When Pb single atom + 21.8° 5/7 tilt GB (B-B bonds) in free-standing h-BN monolayer (adatom site after deposition from below) is calculated with r²SCAN+rVV10, the Pb Bader charge is 0.12 e, the Hirshfeld atomic spin moment, Pb is 1.56 μ_B, the net magnetic moment (spin) is 2 μ_B, the shortest lead–nitrogen distance is 2.70 Å and the shortest lead–boron distance is 2.98 Å. When the gas-phase H-loss channel [SiH(SiH3)2]⁺ → [Si(SiH3)2]⁺ + H is calculated with ωB97M-V//ωB97X-D3(BJ) (remark: not checked against measurements), the dissociation energy at 0 K is 3.55 eV. We ran B2GP-PLYP-D3(BJ)//ωB97X-D3(BJ) on gas-phase ZrCl3⁺ production via e⁻ + ZrCl3(NH2) → ZrCl3⁺ + NH2 + 2e⁻ (remark: not checked against measurements) and found that its thermochemical threshold E_th(0 K) is 12.10 eV. When the gas-phase reaction Zr(NEtMe)(OMe)3 → ZrH(OMe)3 + MeN=CHMe is calculated with transition-state theory on r²SCAN-D4//PBE0-D3(BJ) (remark: not checked against measurements; the saddle lies below the separated products), the log10(k∞/s⁻¹) at 200 °C is -4.1, the log10(k∞/s⁻¹) at 300 °C is -1.1 and the log10(k∞/s⁻¹) at 400 °C is 1.1. We ran LC-ωPBE-D3(BJ)/SMD//B3LYP-D4 on acid attack by aqueous H3O⁺ on the silicon nitride model cluster Si(OH)3-NH2 with hydrolysis of its Si–N bond (1 M etchant, 3 more waters treated explicitly, associative channel) (remark: this method missed its lab check; the change with temperature is unreliable; ωB97M-V's Si-N barriers are far below those from measured etch rates) and found that its log10 of the per-bond transition state theory rate in s⁻¹ at 80 °C in 1 M etchant is 8.0 and its log10 of the per-bond transition state theory rate in s⁻¹ at 160 °C in 1 M etchant is 6.9. We ran RPBE on a single W adatom on 2 ML pseudomorphic Ta/W(110) (remark: the same calculation in r2SCAN+rVV10 missed its lab check on metal adatoms; the added element's arrangement is assumed) and found that its adatom adsorption energy E_ads (gas-phase atom as zero, negative if bound) is -5.666 eV. When the molybdenum (321) surface with adsorbed SiH3 (surface cell area 1.11 nm²) is calculated with RPBE//rev-vdW-DF2 (remark: at best metastable in rev-vdW-DF2), the adsorbate formation energy averaged over the layer, 3.6 nm⁻², with chemical potentials set by SiH4(g) and H2(g) is -1.72 eV, the adsorbate formation energy averaged over the layer, 4.5 nm⁻², with chemical potentials set by SiH4(g) and H2(g) is -1.66 eV, the adsorbate formation energy averaged over the layer, 5.4 nm⁻², with chemical potentials set by SiH4(g) and H2(g) is -1.56 eV and the adsorbate formation energy averaged over the layer, 6.3 nm⁻², with chemical potentials set by SiH4(g) and H2(g) is -1.45 eV. We ran DFT (r2SCAN) on an O atom (bonded to 3 Ga and 1 Zn; 3.27 Å from the defect) at interstitial H (charge -1; as H on metal; nearest metals Ga at 1.6 Å, Zn at 2.5 Å, Ga at 2.7 Å, In at 2.9 Å and In at 3.3 Å) in amorphous indium gallium zinc oxide with an atomic ratio of In:Ga:Zn = 1:4:1 (remark: such values missed their lab check; a learned potential made the glass; usually not the lowest form at this charge; the sign means little, as η is near 1) and found that its ¹⁷O QCC (C_Q) is -2.37 MHz and its asymmetry parameter η of the electric field gradient tensor is 1. We ran DFT (r2SCAN) on TiAl3-type Ga3Hf (remark: not checked against measurements) and found that its λ_e-ph is 0.298, its transport e-ph coupling strength in the a direction, λ_tr,a is 0.319, its transport electron-phonon coupling constant λ_tr along c is 0.290 and its logarithmically averaged phonon energy ħω_log is 14.3 meV. When Nb [Im-3m] (averaged over orientations, single crystal with fully diffuse surfaces) is calculated with r²SCAN with spin–orbit coupling + a Boltzmann size-effect model (remark: not checked against measurements; the phonons aren't converged), the 295 K resistivity of a square nanowire, 5 nm × 5 nm cross-section is 27.3 micro-ohm cm, the 295 K resistivity of a square nanowire, 10 nm × 10 nm cross-section is 23.2 micro-ohm cm, the 295 K resistivity of a square nanowire, 20 nm × 20 nm cross-section is 21.3 micro-ohm cm and the 295 K resistivity of a square nanowire, 50 nm × 50 nm cross-section is 20.2 micro-ohm cm. We ran r²SCAN+rVV10 with PBEsol's Born charges and ε∞ on perovskite SrTiO3 with 1 Sr replaced by Na and 1 O by F in a supercell of 4 formula units (T = 0 K, single domain, strain fixed at the zero-stress geometry, most favorable configuration found, SG Cm, pseudocubic a ≤ b ≤ c) (remark: this method missed its lab check; functionals disagree over twofold along one direction; the cell is polar, so this may be a frozen ferroelectric's response; omits the quantum motion that keeps real SrTiO3 non-polar) and found that its lowest principal static k-value is 53.0, its middle principal value of the diagonalised static permittivity tensor is 79.9 and its static dielectric constant ε_s (largest principal component) is 190. When gaseous GeMe2(CF3) (name: dimethyl(trifluoromethyl)germanium) is calculated with ωB97M-V//ωB97X-D3(BJ), the Ge 4p contribution to the hole orbital after ionisation without geometry relaxation is 62 %, the Ge 4s contribution to the hole orbital after ionisation without geometry relaxation is 12 %, the C 2p contribution to the hole orbital after ionisation without geometry relaxation is 11 %, the H 1s contribution to the hole orbital after ionisation without geometry relaxation is 7 % and the hole-orbital RMS radius (vertical ionisation) is 1.7 Å. We ran rev-vdW-DF2 on Ru in place of one Ni atom 2.0 Å below the ferromagnetic Ni(111) surface and found that its height h of Ru above the top atoms of the bare surface is -1.93 Å, its off-site relaxation distance of ruthenium is 0.07 Å, its Ru–Ni NN distance is 2.47 Å, its Bader charge of the ruthenium atom is 0.00 e, its change in the slab's magnetic moment is -0.1 μB and its largest atomic displacement in the host lattice is 0.08 Å. We ran DFT (r2SCAN) on Na on Al's site in zinc-blende AlAs [F-43m] and found that its unpaired electron number in the q = +1 state is 1, its unpaired electron number in the q = 0 state is 0.0, its unpaired electron number in the q = -1 state is 1, its unpaired electron number in the q = -2 state is 0.0 and its Na local moment for q = +1 (PAW sphere) is 0.00 μ_B. We ran detailed balance with unit sticking on r²SCAN+rVV10//rev-vdW-DF2 on CH3CHCH2 adsorbed on Al-terminated RuAl(100) (remark: the same calculation in rev-vdW-DF2 missed its lab check on binding energies) and found that its log₁₀ of the desorption rate coefficient in s⁻¹ at 200 °C is 9.8, its log₁₀ of the desorption rate coefficient in s⁻¹ at 300 °C is 11.1 and its log₁₀ of the desorption rate coefficient in s⁻¹ at 400 °C is 11.9. We ran harmonic transition-state theory on r²SCAN+rVV10//rev-vdW-DF2 on the reaction cyclo[C(CH2CH3)(SiCl2)CHCHCHCH]* → cyclo[C(CH2CH3)(SiCl)CHCHCHCH]* + Cl* on Ni/Si-terminated NiSi(111) (remark: the same calculation in rev-vdW-DF2 missed its lab check on barriers; the saddle has no imaginary mode on a rigid slab; the barrier may be too low, as DFT didn't follow the whole path) and found that its log10 of the forward rate coefficient in s⁻¹ at 200 °C is 10.6, its log10 of the forward rate coefficient in s⁻¹ at 300 °C is 10.9 and its log10 of the forward rate coefficient in s⁻¹ at 400 °C is 11.2. When the N_O defect in a-In-Zn-O (In/Zn = 2/1) (in place of an O atom that was bonded to two Zn (1.94, 2.03 Å) and two In (2.19, 2.20 Å)) is calculated with hybrid DFT (HSE06) (remark: a learned potential made the glass; not checked against measurements, and a related check on crystals missed; one site in one model), the (+1/−1) defect level above the top of the valence band is 1.42 eV. When a two-atom system of uncharged Mg and Os in free space (lowest-energy state found, with respect to the isolated atoms) is calculated with scalar-relativistic ωB97M-V (remark: not checked against measurements), the E_int at R = 0.6 Å is 728.5 eV, the E_int at R = 0.7 Å is 428.4 eV and the E_int at R = 0.8 Å is 265.7 eV. We ran DFT-PBEsol on In impurity at the coincidence-matched Cu(111)/Ta(110) (bcc) heterointerface (area per solute 0.78 nm², surface cell ratio 14:10, relative rotation 10.2°, residual Ta strain 3.1% / -2.7%) (remark: not checked against measurements; an idealized interface, with no sites tried inside the Ta) and found that its E_seg,min (from a bulk Cu substitutional site, negative if bound) is -0.28 eV. When AlH2(N(CH3)2) on Al3Ti(110) terminated by aluminum is calculated with detailed balance with unit sticking on optB88-vdW//rev-vdW-DF2 (remark: the same calculation in rev-vdW-DF2 missed its lab check on binding energies; some starts fell apart, so it may be short-lived), the log₁₀ of the desorption rate coefficient in s⁻¹ at 200 °C is -5.0, the log₁₀ of the desorption rate coefficient in s⁻¹ at 300 °C is -1.1 and the log₁₀ of the desorption rate coefficient in s⁻¹ at 400 °C is 1.7. When gaseous SFBr (name: bromofluorosulfur) is calculated with ωB97M-V//ωB97X-D3(BJ), the S 3p component of the MO hosting the attached electron after geometry relaxation of the anion is 81 %, the Br 4p component of the MO hosting the attached electron after geometry relaxation of the anion is 10 %, the F 2p component of the MO hosting the attached electron after geometry relaxation of the anion is 8 % and the r_rms of the extra electron's orbital in the relaxed anion is 1.6 Å. When the initial uptake of Hf(NO3)4 with no inhibitor on a-WO3 vs. a-SiO2 substrate pair (the former modeling W native oxide with 4.1 OH/nm², the latter with 4.1 OH/nm²) (precursor pressure at the surface 10 Pa) is calculated with transition-state theory on HSE06-D3(BJ)//r²SCAN+rVV10 (no better than guessing on published processes) (remark: r2SCAN+rVV10 missed its lab check on sticking probabilities; first steps on ideal surfaces, not a film's selectivity; one patch of a glass that a learned potential made; the slab has a lower form; this approach missed its lab check on selectivity; uptake on oxidised W may be too high), the decades of uptake selectivity, oxidised W over SiO2, at 150 °C is 3.4, the decades of uptake selectivity, oxidised W over SiO2, at 250 °C is 4.0 and the decades of uptake selectivity, oxidised W over SiO2, at 350 °C is 4.3. We ran ωB97X-D3(BJ) on the TS for the abstraction Al(CH3)2Cl + CH3 → Al(CH2)(CH3)Cl + CH4 in the gas phase (reaction path with 2S+1 = 2) and found that its breaking C–H bond length is 1.30 Å, its Mayer bond index of the breaking C···H bond is 0.55, its length of the developing carbon–hydrogen bond is 1.41 Å and its Mayer bond order between the bond-forming C and H atoms is 0.48. We ran ωB97M-V//ωB97X-D3(BJ) on the gas-phase dissociation c-C4H7F⁺ → C4H6F⁺ (SMILES F[C]1CCC1) + H (parent molecule: fluorocyclobutane) (remark: not checked against measurements) and found that its dissociation energy at 0 K is 1.33 eV. When C/Ru(0001) (single adatom) is calculated with RPBE (remark: not checked against measurements), the adatom adsorption energy E_ads (gas-phase atom as zero, negative if bound) is -7.322 eV. When the ligand transfer F* + HI → I* + HF, which hands I to a top In atom (originally bonded to 3 O and 3 F) on fluorinated (111) surface of cubic bixbyite In2O3, 3.4 F atoms/nm² (1.78 nm² surface cell) is calculated with r²SCAN+rVV10 (remark: not checked against measurements), the E_ads before reaction (negative = bound) is -0.32 eV, the ΔE_rxn (separated reactants → separated products) is -0.63 eV, the reaction energy with products still adsorbed, relative to the separated reactants is -1.75 eV and the desorption energy of the product molecule is 1.12 eV. We ran LAK on r²SCAN geometries on a Ga atom (bonded to 4 O; 3.44 Å from the defect) at interstitial H (charge +1; as a hydroxyl; nearest metals Zn at 2.6 Å, Zn at 2.6 Å, Zn at 2.7 Å, In at 2.9 Å and Ga at 3.1 Å) in amorphous InGaZnO4 (cooled at 270 K/ps) (remark: such values missed their lab check; a learned potential made the glass) and found that its nuclear quadrupole coupling constant C_Q of ⁷¹Ga is 30.0 MHz. When a vacancy of In next to a vacancy of P in zinc-blende InP [F-43m] (charge -2, atom: In with 4 P at 2.52 to 2.59 Å, 4.0 Å from the defect) is calculated with HSE06 ΔSCF on r²SCAN geometries (remark: such values missed their lab check, which had only other elements; one k-point can split like atoms by about 0.3 eV), the In 3d XPS chemical shift relative to the defect-free host is -0.74 eV. We ran ωB97M-V/C-PCM//B3LYP-D4 on the oxidation of the Ge–H bond in the germanium cluster model Ge(GeH3)F2-H by HO2⁻ in water (3 extra explicit H2O, [etchant] = 1 M, multistep oxidation pathway) (remark: this method missed its lab check; probably too high, as this functional overestimates saddles with a long O-O bond; ωB97M-V's barriers for Ge and SiGe are far above those from measured etch rates) and found that its Δ‡G at 25 °C (greatest increase from the reactants or any preceding local minimum, counting those off the path) is 127.4 kJ/mol and its log10 of the per-bond transition state theory rate in s⁻¹ at 25 °C in 1 M etchant is -9.5. When the first transition state in the aqueous cleavage of the Zn-O bond of Zn(OH)(H2O)2-OIn(OH)2(H2O) (a cluster model of an oxide of In, Ga, Zn or Sn, such as IGZO or ITO) by H2O2 (keeping its O-O bond) (3 further explicit waters, etchant at 1 mol/L, a path on which the metal first binds the new group; at this point: Zn-O forms and 2 H transfers) is calculated with B3LYP-D4/C-PCM, the d(Zn–O) for the bond to the leaving group is 1.981 Å, the abs(ν_imag) is 1032 cm-1, the r(Zn–O, forming) is 2.293 Å and the angle between the forming bond and the leaving-group bond is 91 °. We ran r²SCAN+rVV10 on wurtzite Al0.67Sc0.33N with 8.33% Ga on the cation sublattice ((0001)-oriented film at +2% biaxial strain, single Al28Sc16Ga4N48 special quasirandom structure) (remark: this method missed its lab check) and found that its ε∞ (E ⊥ c) is 5.12 and its optical dielectric constant along the c-axis is 5.40. When the aqueous cleavage of the Ge-O bond of Ge(GeH3)3-OGeH3 (a cluster model of germanium's native oxide) by OH⁻ (1 M etchant, 3 more waters treated explicitly, associative channel) is calculated with LC-ωPBE-D3(BJ)/SMD//B3LYP-D4 (remark: this method missed its lab check; rough, as its top isn't a saddle), the ΔG‡ at 25 °C (maximum rise in G from the reactants or any prior minimum) is 38.3 kJ/mol and the log10 of the per-bond transition state theory rate in s⁻¹ at 25 °C in 1 M etchant is 6.1.